## pristine freestanding hexagonal SiO$_{2}$ bilayer with one Cl$_{2}$ molecule on it
transition-state theory on rev-vdW-DF2 on r²SCAN+rVV10 geometries results
remark: not checked against measurements; rough, by a factor of ten or more; no tunnelling
decadic logarithm of the sheet penetration rate (s⁻¹ per opening, from free gas at 1 bar, 25 °C): -24.0
decadic logarithm of the sheet penetration rate (s⁻¹ per opening, from free gas at 1 bar, 400 °C): -8.5

## one Kr atom on free-standing monolayer h-BN with a four-atom hole (one N and its three neighbours) whose 6 rim atoms are replaced by O
transition-state theory on rev-vdW-DF2 on r²SCAN+rVV10 geometries results
remark: not checked against measurements; rough, by a factor of ten or more; no tunnelling
decadic logarithm of the sheet penetration rate (s⁻¹ per opening, from free gas at 1 bar, 25 °C): -28.8
decadic logarithm of the sheet penetration rate (s⁻¹ per opening, from free gas at 1 bar, 400 °C): -9.6